DFT results

[GGA-PBE] Zn2TeS (P-4m2): enthalpy of mixing ΔH_mix from the F-43m end members ZnTe and ZnS = 63.13 meV per atom
[HSE] ScSbSe2Te (R3m): calculated bandgap energy = 0.75 eV